When the Mössbauer hyperfine parameters of 197Au in BaAuZn (space group P-6m2) is calculated with r²SCAN, the quadrupole splitting (Au) is 2.90 mm/s, the field gradient Vzz (Au) is 27.3 ×10²¹ V/m² and the field gradient's asymmetry (Au) is 0.00.
We ran r²SCAN on the Mössbauer hyperfine parameters of 197Au in Zr3IrPdAuZn3 (space group P-6) and found that its quadrupole splitting (Au) is 2.02 mm/s, its field gradient Vzz (Au) is 19.0 ×10²¹ V/m² and its field gradient's asymmetry (Au) is 0.00.
When the 193Ir Mössbauer spectrum of Sc3Ru2Ir (space group P4/mmm) is calculated with r²SCAN, the quadrupole splitting (Ir) is -0.49 mm/s, the field gradient Vzz (Ir) is -3.15 ×10²¹ V/m² and the field gradient's asymmetry (Ir) is 0.00.
When the Mössbauer hyperfine parameters of 193Ir in Sr3NiIrO6 (space group R-3c) is calculated with r²SCAN, the quadrupole splitting (Ir) is -3.91 mm/s, the field gradient Vzz (Ir) is -24.7 ×10²¹ V/m² and the field gradient's asymmetry (Ir) is 0.41.
We ran r²SCAN on the Mössbauer hyperfine parameters of 197Au in YRhPtAu (space group Pmmm) and found that its quadrupole splitting (Au) is -1.45 mm/s, its field gradient Vzz (Au) is -13.7 ×10²¹ V/m² and its field gradient's asymmetry (Au) is 0.06.
When the Mössbauer hyperfine parameters of 197Au in Nd3Au3Bi4 (space group I-43d) is calculated with r²SCAN+rVV10, the quadrupole splitting (Au) is -0.12 mm/s, the field gradient Vzz (Au) is -1.10 ×10²¹ V/m² and the field gradient's asymmetry (Au) is 0.00.
We ran r²SCAN on the 197Au Mössbauer spectrum of Sr2Au2Ga3 (space group C2/m) and found that its quadrupole splitting (Au) is 2.87 mm/s, its field gradient Vzz (Au) is 23.4 ×10²¹ V/m² and its field gradient's asymmetry (Au) is 1.
When the Mössbauer hyperfine parameters of 197Au in Cs2K3AuP2 (space group P6_3/mmc) is calculated with r²SCAN+rVV10, the quadrupole splitting (Au) is -6.59 mm/s, the field gradient Vzz (Au) is -62.1 ×10²¹ V/m² and the field gradient's asymmetry (Au) is 0.00.
When the Mössbauer hyperfine parameters of 193Ir in La6IrPt2N (space group P2_1/c) is calculated with r²SCAN, the quadrupole splitting (Ir) is 1.17 mm/s, the field gradient Vzz (Ir) is 6.96 ×10²¹ V/m² and the field gradient's asymmetry (Ir) is 0.76.
When the Mössbauer hyperfine parameters of 193Ir in ScCoIr2B (space group P4/mmm) is calculated with r²SCAN, the quadrupole splitting (Ir) is -2.99 mm/s, the field gradient Vzz (Ir) is -19.1 ×10²¹ V/m² and the field gradient's asymmetry (Ir) is 0.30.
We ran r²SCAN+rVV10 on the Mössbauer hyperfine parameters of 197Au in BaPdAuBi2 (space group P2_1/m) and found that its quadrupole splitting (Au) is 0.28 mm/s, its field gradient Vzz (Au) is 2.42 ×10²¹ V/m² and its field gradient's asymmetry (Au) is 0.81.
We ran r²SCAN on the Mössbauer hyperfine parameters of 193Ir in Hf3Ni2IrGa3 (space group P-62m) and found that its quadrupole splitting (Ir) is 5.11 mm/s, its field gradient Vzz (Ir) is 33.1 ×10²¹ V/m² and its field gradient's asymmetry (Ir) is 0.00.
When the 193Ir Mössbauer spectrum of CoIr2Ga4 (space group R-3m) is calculated with r²SCAN, the quadrupole splitting (Ir) is 0.32 mm/s, the field gradient Vzz (Ir) is 2.07 ×10²¹ V/m² and the field gradient's asymmetry (Ir) is 0.00.
When the Mössbauer hyperfine parameters of 193Ir in BaIr2Zn5 (space group Immm) is calculated with r²SCAN, the quadrupole splitting (Ir) is -0.67 mm/s, the field gradient Vzz (Ir) is -3.98 ×10²¹ V/m² and the field gradient's asymmetry (Ir) is 0.76.
We ran r²SCAN on the Mössbauer hyperfine parameters of 193Ir in Y2FeRh2Ir2B4 (space group Fmmm) and found that its quadrupole splitting (Ir) is 4.28 mm/s, its field gradient Vzz (Ir) is 25.7 ×10²¹ V/m² and its field gradient's asymmetry (Ir) is 0.71.
We ran r²SCAN on the Mössbauer hyperfine parameters of 193Ir in IrPSe (space group P2_1/c) and found that its quadrupole splitting (Ir) is 1.45 mm/s, its field gradient Vzz (Ir) is 9.24 ×10²¹ V/m² and its field gradient's asymmetry (Ir) is 0.33.
When the Mössbauer hyperfine parameters of 193Ir in Mo2IrPt (space group Pmm2) is calculated with r²SCAN, the quadrupole splitting (Ir) is 0.42 mm/s, the field gradient Vzz (Ir) is 2.44 ×10²¹ V/m² and the field gradient's asymmetry (Ir) is 0.81.
We ran r²SCAN+rVV10 on the Mössbauer hyperfine parameters of 197Au in Ba6AuN (space group P-31m) and found that its quadrupole splitting (Au) is 2.68 mm/s, its field gradient Vzz (Au) is 25.3 ×10²¹ V/m² and its field gradient's asymmetry (Au) is 0.00.
When the Mössbauer hyperfine parameters of 193Ir in HfIrGe (space group P-62m) is calculated with r²SCAN, the quadrupole splitting (Ir) is -1.29 mm/s, the field gradient Vzz (Ir) is -8.37 ×10²¹ V/m² and the field gradient's asymmetry (Ir) is 0.02.
When the Mössbauer hyperfine parameters of 197Au in BaAuSb (space group I4_1md) is calculated with r²SCAN+rVV10, the quadrupole splitting (Au) is 4.95 mm/s, the field gradient Vzz (Au) is 46.7 ×10²¹ V/m² and the field gradient's asymmetry (Au) is 0.00.
When the Mössbauer hyperfine parameters of 197Au in Pt2AuIn4 (space group R-3m) is calculated with r²SCAN, the quadrupole splitting (Au) is -3.70 mm/s, the field gradient Vzz (Au) is -34.9 ×10²¹ V/m² and the field gradient's asymmetry (Au) is 0.00.
When the Mössbauer hyperfine parameters of 197Au in BaAgAuSb2 (space group P4/nmm) is calculated with r²SCAN+rVV10, the quadrupole splitting (Au) is -1.27 mm/s, the field gradient Vzz (Au) is -12.0 ×10²¹ V/m² and the field gradient's asymmetry (Au) is 0.00.
We ran r²SCAN on the Mössbauer hyperfine parameters of 197Au in La4AuAl3 (space group P4/mmm) and found that its quadrupole splitting (Au) is -0.44 mm/s, its field gradient Vzz (Au) is -4.19 ×10²¹ V/m² and its field gradient's asymmetry (Au) is 0.00.
We ran r²SCAN+rVV10 on the Mössbauer hyperfine parameters of 197Au in AgAu2PS4 (space group I222) and found that its quadrupole splitting (Au) is -4.68 mm/s, its field gradient Vzz (Au) is -43.4 ×10²¹ V/m² and its field gradient's asymmetry (Au) is 0.30.
When the Mössbauer hyperfine parameters of 193Ir in Sr5IrSnN2 (space group P4/mmm) is calculated with r²SCAN+rVV10, the quadrupole splitting (Ir) is -11.05 mm/s, the field gradient Vzz (Ir) is -71.6 ×10²¹ V/m² and the field gradient's asymmetry (Ir) is 0.00.
When the Mössbauer hyperfine parameters of 193Ir in Cr2Ni6Ir (space group Fmmm) is calculated with r²SCAN, the quadrupole splitting (Ir) is -1.46 mm/s, the field gradient Vzz (Ir) is -9.45 ×10²¹ V/m² and the field gradient's asymmetry (Ir) is 0.00.
We ran r²SCAN on the Mössbauer hyperfine parameters of 193Ir in Sc3Ir2Sn3 (space group P-62m) and found that its quadrupole splitting (Ir) is 2.60 mm/s, its field gradient Vzz (Ir) is 16.9 ×10²¹ V/m² and its field gradient's asymmetry (Ir) is 0.00.
We ran r²SCAN on the Mössbauer hyperfine parameters of 197Au in LaAuZn3 (space group Cmcm) and found that its quadrupole splitting (Au) is 1.54 mm/s, its field gradient Vzz (Au) is 14.1 ×10²¹ V/m² and its field gradient's asymmetry (Au) is 0.43.
We ran r²SCAN on the Mössbauer hyperfine parameters of 193Ir in Sc3IrGa3Ge2 (space group P-62m) and found that its quadrupole splitting (Ir) is 0.64 mm/s, its field gradient Vzz (Ir) is 4.13 ×10²¹ V/m² and its field gradient's asymmetry (Ir) is 0.00.
We ran r²SCAN on the 197Au Mössbauer spectrum of BaAu6Zn12 (space group R-3m) and found that its quadrupole splitting (Au) is -0.97 mm/s, its field gradient Vzz (Au) is -8.27 ×10²¹ V/m² and its field gradient's asymmetry (Au) is 0.82.
We ran r²SCAN on the Mössbauer hyperfine parameters of 193Ir in IrZn3 (space group P6_3/mmc) and found that its quadrupole splitting (Ir) is -0.58 mm/s, its field gradient Vzz (Ir) is -3.75 ×10²¹ V/m² and its field gradient's asymmetry (Ir) is 0.00.
We ran r²SCAN on the Mössbauer hyperfine parameters of 193Ir in Y2CrIr3 (space group R-3m) and found that its quadrupole splitting (Ir) is -3.91 mm/s, its field gradient Vzz (Ir) is -22.4 ×10²¹ V/m² and its field gradient's asymmetry (Ir) is 0.92.